Simulation summary

With rev-vdW-DF2, we obtain for KNaGa2Te4 (I422, No. 97) a hole eff. mass (directional harmonic avg.) of 0.523 m_0.
With DFT-r2SCAN, we obtain for Al4SbAs3 (P-43m, No. 215) a hole eff. mass (directional harmonic avg.) of 0.238 m_0, a Voigt–Reuss–Hill shear modulus of 41.27 GPa, a polycrystalline Young's modulus (Hill) of 103.5 GPa, a max. Γ phonon freq. (computed cell) of 393.7 1/cm and an alloy formation enthalpy from the F-43m parent compounds AlSb and AlAs of 32.60 meV atom⁻¹.